Calculated properties

r2SCAN run on BaInO3 (Pm-3m), point defect Hg_In, 1 in 7 finished: lattice constant a = 4.212 Å, mean distance from the doped site to its 6 nearest neighbours = 2.036 Å, change in volume per atom = -0.479 %